First-principles data

We ran r2SCAN+rVV10//rev-vdW-DF2 on AlH2(acac)(ads) → AlH2(ads) + acac(ads) on Ru(0001) (acac: acetylacetonate) (remark: this method puts whole depositions too far uphill) and found that its reaction energy (each species adsorbed separately) is 1.11 eV.